Calculated properties

orthorhombic TlTaWO₆ in Ima2 | DFT-r2SCAN | rms displacement of Tl along the a axis at 298 K: 0.200 Å | root-mean-square displacement of thallium atoms along b at 298 K: 0.321 Å | rms vibrational amplitude of thallium in the c direction at 298 K: 0.151 Å | rms displacement of Ta along the a axis at 298 K: 0.065 Å | root-mean-square displacement of tantalum atoms along b at 298 K: 0.076 Å | rms vibrational amplitude of tantalum in the c direction at 298 K: 0.081 Å
AlSbO4 in I41md, at 300 K | DFT-r2SCAN | force from third-order IFCs as % of that from second-order IFCs at classical thermal displacements: 11 | 4ph percentage of the scattering rate of heat-carrying modes: 2 | wave-like tunneling share of κL in percent: 2
orthorhombic LaAuOS in Cmme | DFT-r2SCAN | 1D u_rms(La) at 0 K: 0.034 Å | 1D u_rms(Au) at 0 K: 0.037 Å | 1D u_rms(O) at 0 K: 0.058 Å | 1D u_rms(S) at 0 K: 0.054 Å
monoclinic Ba₂SiSe₂S₂ in P2₁/m | r²SCAN and r²SCAN+rVV10 | static relative permittivity: 10